Cl on S's site beside Cl on S's site across the layer in free-standing monolayer 2H-MoS2 by r2SCAN+rVV10 (remark: not checked against measurements) => formation energy when neutral (from Cl2 gas and α-S) 1.77 eV
Cl on S's site beside Cl on S's site in the same plane in free-standing monolayer 2H-WS2 by HSE06 (remark: not checked against measurements) => formation energy when neutral (from Cl2 gas and α-S) 3.35 eV
Cr_W+V_Se defect complex in free-standing 2H-WSe2 single layer by rev-vdW-DF2 (remark: its spin or shape changed in this method; a lower bound, as the guest's own compounds aren't counted; not checked against measurements) => formation energy when neutral (W-rich, with Cr from bcc Cr) 2.34 eV, formation energy when neutral (Se-rich, with Cr from bcc Cr) 1.60 eV